Calculated properties

henmilite (Ca2CuB2O12H12) was studied in r2SCAN, where its net magnetic moment μ equals 0.0 μ_B/atom.